Calculated properties

Ta5Si in Cmmm; r2SCAN meta-GGA; mean Bader basin volume V_Bader of Ta: 17.0 Å^3; mean Bader basin volume V_Bader of Si: 18.1 Å^3
Ba2PdIn7 in P-4m2, no. 115; r2SCAN meta-GGA; mean Bader basin volume V_Bader of Ba: 29.5 Å^3; mean Bader basin volume V_Bader of Pd: 27.0 Å^3; mean Bader basin volume V_Bader of In: 28.7 Å^3
CaPd3As in Imma, no. 74; r2SCAN meta-GGA; mean Bader basin volume V_Bader of Ca: 13.3 Å^3; mean Bader basin volume V_Bader of Pd: 20.2 Å^3; mean Bader basin volume V_Bader of As: 19.1 Å^3
Sc5ZrZn6 in Cmmm, no. 65; r2SCAN meta-GGA; mean Bader basin volume V_Bader of Sc: 12.2 Å^3; mean Bader basin volume V_Bader of Zr: 17.9 Å^3; mean Bader basin volume V_Bader of Zn: 23.7 Å^3
Y5AlS4 in I4/m, no. 87; r2SCAN meta-GGA; mean Bader basin volume V_Bader of Y: 16.1 Å^3; mean Bader basin volume V_Bader of Al: 32.9 Å^3; mean Bader basin volume V_Bader of S: 27.8 Å^3
TiV2Se6 in C2/m, no. 12; r2SCAN+rVV10; mean Bader basin volume V_Bader of Ti: 9.3 Å^3; mean Bader basin volume V_Bader of V: 9.8 Å^3; mean Bader basin volume V_Bader of Se: 27.4 Å^3
TiMo5 in Cmmm, no. 65; r2SCAN meta-GGA; mean Bader basin volume V_Bader of Ti: 10.0 Å^3; mean Bader basin volume V_Bader of Mo: 16.7 Å^3
EuPdSi3 in I4mm, no. 107; r2SCAN meta-GGA; mean Bader basin volume V_Bader of Eu: 18.4 Å^3; mean Bader basin volume V_Bader of Pd: 20.9 Å^3; mean Bader basin volume V_Bader of Si: 16.8 Å^3
HfZrCSe in P6_3mc, no. 186; r2SCAN meta-GGA; mean Bader basin volume V_Bader of Hf: 12.7 Å^3; mean Bader basin volume V_Bader of Zr: 13.2 Å^3; mean Bader basin volume V_Bader of C: 15.1 Å^3; mean Bader basin volume V_Bader of Se: 23.8 Å^3
MgZrAu2 in P4/mmm; r2SCAN meta-GGA; mean Bader basin volume V_Bader of Mg: 5.8 Å^3; mean Bader basin volume V_Bader of Zr: 14.6 Å^3; mean Bader basin volume V_Bader of Au: 27.1 Å^3
HfPt3Al in C2/m, no. 12; r2SCAN meta-GGA; mean Bader basin volume V_Bader of Hf: 11.5 Å^3; mean Bader basin volume V_Bader of Pt: 21.4 Å^3; mean Bader basin volume V_Bader of Al: 6.3 Å^3
Li2ScNpS4 in P2/m, no. 10; r2SCAN meta-GGA; mean Bader basin volume V_Bader of Li: 3.9 Å^3; mean Bader basin volume V_Bader of Sc: 10.4 Å^3; mean Bader basin volume V_Bader of Np: 19.9 Å^3; mean Bader basin volume V_Bader of S: 30.1 Å^3
Na6OsO6 in R-3, no. 148; r2SCAN meta-GGA; mean Bader basin volume V_Bader of Na: 8.8 Å^3; mean Bader basin volume V_Bader of Os: 10.4 Å^3; mean Bader basin volume V_Bader of O: 16.8 Å^3
ZrPd6Al5 in Cmmm; r2SCAN meta-GGA; mean Bader basin volume V_Bader of Zr: 12.6 Å^3; mean Bader basin volume V_Bader of Pd: 21.6 Å^3; mean Bader basin volume V_Bader of Al: 7.7 Å^3
BiSbO4 in P21/c; r2SCAN meta-GGA; mean Bader basin volume V_Bader of Bi: 17.7 Å^3; mean Bader basin volume V_Bader of Sb: 9.3 Å^3; mean Bader basin volume V_Bader of O: 13.9 Å^3
C17H17BrClNO3 in P-1, no. 2; r2SCAN+rVV10; mean Bader basin volume V_Bader of C: 9.6 Å^3; mean Bader basin volume V_Bader of H: 6.1 Å^3; mean Bader basin volume V_Bader of O: 15.9 Å^3; mean Bader basin volume V_Bader of N: 13.4 Å^3; mean Bader basin volume V_Bader of Br: 35.0 Å^3; mean Bader basin volume V_Bader of Cl: 30.6 Å^3
Ba2PrPaO6 in P21/c; r2SCAN meta-GGA; mean Bader basin volume V_Bader of Ba: 24.5 Å^3; mean Bader basin volume V_Bader of Pr: 17.3 Å^3; mean Bader basin volume V_Bader of Pa: 15.6 Å^3; mean Bader basin volume V_Bader of O: 15.9 Å^3
C12H10MnN2O6 in C2/c, no. 15; r2SCAN+rVV10; mean Bader basin volume V_Bader of N: 13.0 Å^3; mean Bader basin volume V_Bader of H: 4.3 Å^3; mean Bader basin volume V_Bader of Mn: 10.2 Å^3; mean Bader basin volume V_Bader of C: 8.6 Å^3; mean Bader basin volume V_Bader of O: 16.6 Å^3
Ca3In11 in Immm, no. 71; r2SCAN meta-GGA; mean Bader basin volume V_Bader of Ca: 16.6 Å^3; mean Bader basin volume V_Bader of In: 29.9 Å^3
CaRhZn2Ga in Imm2; r2SCAN meta-GGA; mean Bader basin volume V_Bader of Ca: 13.8 Å^3; mean Bader basin volume V_Bader of Rh: 22.2 Å^3; mean Bader basin volume V_Bader of Zn: 17.0 Å^3; mean Bader basin volume V_Bader of Ga: 19.5 Å^3
C9H14O3 in P-1, no. 2; r2SCAN+rVV10; mean Bader basin volume V_Bader of C: 8.4 Å^3; mean Bader basin volume V_Bader of H: 5.8 Å^3; mean Bader basin volume V_Bader of O: 16.2 Å^3
Ca3ZnO4 in Pmn2_1, no. 31; r2SCAN meta-GGA; mean Bader basin volume V_Bader of Ca: 12.7 Å^3; mean Bader basin volume V_Bader of Zn: 11.6 Å^3; mean Bader basin volume V_Bader of O: 17.7 Å^3
Cs2Tl2Sb in C2/c; r2SCAN+rVV10; mean Bader basin volume V_Bader of Cs: 41.3 Å^3; mean Bader basin volume V_Bader of Tl: 40.0 Å^3; mean Bader basin volume V_Bader of Sb: 47.4 Å^3
V2Pd9Ga in P4/mmm, no. 123; r2SCAN meta-GGA; mean Bader basin volume V_Bader of V: 10.0 Å^3; mean Bader basin volume V_Bader of Pd: 15.8 Å^3; mean Bader basin volume V_Bader of Ga: 12.2 Å^3
AgAu7Ga2Sb2 in I4/mmm, no. 139; r2SCAN meta-GGA; mean Bader basin volume V_Bader of Ag: 15.5 Å^3; mean Bader basin volume V_Bader of Au: 22.0 Å^3; mean Bader basin volume V_Bader of Ga: 17.6 Å^3; mean Bader basin volume V_Bader of Sb: 25.0 Å^3
Nb3C2P in P63/mmc; r2SCAN meta-GGA; mean Bader basin volume V_Bader of Nb: 11.7 Å^3; mean Bader basin volume V_Bader of C: 11.8 Å^3; mean Bader basin volume V_Bader of P: 17.9 Å^3
Ag2GaSbS4 in Pmn2_1, no. 31; r2SCAN meta-GGA; mean Bader basin volume V_Bader of Ag: 21.7 Å^3; mean Bader basin volume V_Bader of Ga: 12.6 Å^3; mean Bader basin volume V_Bader of Sb: 24.1 Å^3; mean Bader basin volume V_Bader of S: 26.3 Å^3
SnP4 in P2_1/c, no. 14; r2SCAN meta-GGA; mean Bader basin volume V_Bader of Sn: 24.5 Å^3; mean Bader basin volume V_Bader of P: 21.8 Å^3
SrYAl6 in Pmm2; r2SCAN meta-GGA; mean Bader basin volume V_Bader of Sr: 19.1 Å^3; mean Bader basin volume V_Bader of Y: 18.1 Å^3; mean Bader basin volume V_Bader of Al: 22.3 Å^3
Ag6CuCl8 in P-1, no. 2; r2SCAN+U+rVV10; mean Bader basin volume V_Bader of Ag: 19.1 Å^3; mean Bader basin volume V_Bader of Cu: 11.4 Å^3; mean Bader basin volume V_Bader of Cl: 25.0 Å^3
C5H6Cl3GeN in P2_1/c, no. 14; r2SCAN+rVV10; mean Bader basin volume V_Bader of N: 13.4 Å^3; mean Bader basin volume V_Bader of H: 5.3 Å^3; mean Bader basin volume V_Bader of Ge: 22.9 Å^3; mean Bader basin volume V_Bader of C: 11.0 Å^3; mean Bader basin volume V_Bader of Cl: 32.3 Å^3
NbNi14Si in P4/mmm, no. 123; r2SCAN meta-GGA; mean Bader basin volume V_Bader of Nb: 11.8 Å^3; mean Bader basin volume V_Bader of Ni: 10.8 Å^3; mean Bader basin volume V_Bader of Si: 11.3 Å^3